DFT results

[DFT-r2SCAN] KSbO2 (C2/c), metal: K: reduction limit against K = 1.29 V, capacity for K of the first step of reduction = 83 mAh/g, oxidation limit against K = 1.84 V, capacity for K of the first step of oxidation = 69 mAh/g
[r2SCAN+U] monoclinic Cs2KMnO4 (P2_1/m), metal: K: reduction limit against K = 0.41 V, capacity for K of the first step of reduction = 89 mAh/g, oxidation limit against K = 2.57 V, capacity for K of the first step of oxidation = 63 mAh/g
[r2SCAN+rVV10] K2TlCl3 (Cmmm), metal: K: reduction limit against K = 2.15 V, capacity for K of the first step of reduction = 69 mAh/g, oxidation limit against K = 3.63 V, capacity for K of the first step of oxidation = 55 mAh/g